a mean-field microkinetic model on optB88-vdW//rev-vdW-DF2 (worse than guessing on published processes) run on MoO₂Br₂/SiH₃Cl thermal ALD of MoSi₂ on Mo/Si-terminated tetragonal MoSi₂(110), doses: 10 Pa for 2 s then 100 Pa for 10 s, with 5 s purges (remark: this model missed its lab check; some by-products' volatility is assumed; no growth of MoSi2, with solid SiO2 favoured; that may be false, as this functional puts deposition too far uphill) finished: net areal density of Mo atoms added per cycle at 400 °C = 0.00 atoms/nm², net areal density of Si atoms added per cycle at 400 °C = 0.00 atoms/nm²